Calculated properties

amorphous InGaZnO4 with a low mass density of 4.75 g cm⁻³, O atom (bonded to 2 Ga and 1 Zn; 3.74 Å from the defect) at interstitial H (charge -1; as a hydroxyl; nearest metals Zn at 2.5 Å, In at 2.7 Å, In at 2.7 Å, Ga at 2.9 Å and Ga at 3.6 Å) | r²SCAN (remark: not checked against measurements; a learned potential made the glass; it may ionize in a larger cell; metals trap two of the electrons, and in HSE06 such forms are almost never as stable as charge +1; without the cell's charged background, about 0.2 eV higher per unit of positive charge; with the core hole its sign may differ) | initial-state O 1s binding energy relative to the average for oxygen in the defect-free film: 0.15 eV | initial-state contribution to the O 1s binding energy shift, referenced to the same atom with no defect present: -0.03 eV